Computed values

crystal, method, remark, specific heat capacity in the harmonic approximation at 500 K [kJ/(kg K)], specific heat capacity in the harmonic approximation at 600 K [kJ/(kg K)]
"Se-In-Ag-As glass (14 at.% In, 9 at.% Ag and 5 at.% As, balance Se)", r2SCAN+rVV10, a learned potential made the glass, 0.285, 0.286